Simulation summary

BaSn2P2 (R-3m), no spin
functional: r2SCAN
E_f: -0.59 eV atom⁻¹

orthorhombic InZnRbAs2 (Pnma, no. 62)
functional: HSE06+D3
computed bandgap energy: 0.84 eV

monoclinic lanthanum borate (Cc, no. 9), temperature: 300
functional: Boltzmann equation in r2SCAN
mean relative phonon linewidth at 300 K (BTE, r2SCAN): 26.40 %

(100)-oriented monoclinic Al6Ga2Sc3Ge surface (C2/m, no. 12)
functional: r2SCAN
E_vac − EF: 3.92 eV